DFT results

We ran r2SCAN+rVV10 on C6H4N2S2 in P21/c and found that its distance to the next valence band is 0.00 eV. We ran r2SCAN+rVV10 on α-PdCl2 and found that its distance to the next valence band is 0.00 eV. When ScKRb2H6 in Fm-3m, #225 is calculated with r²SCAN, the distance to the next valence band is 0.00 eV. We ran r²SCAN on TaGa3Sr3Si2O14 in P321, #150 and found that its distance to the next valence band is 0.00 eV. When V5Tl3O14 in P31m, #157 is calculated with r²SCAN, the distance to the next valence band is 0.00 eV. When C14H20O3 in P-1, #2 is calculated with r2SCAN+rVV10, the distance to the next valence band is 0.00 eV. We ran r²SCAN on InKCl2F2 in P4/mmm, #123 and found that its distance to the next valence band is 0.54 eV. When YLaO3 in Imma, #74 is calculated with r²SCAN, the distance to the next valence band is 0.26 eV.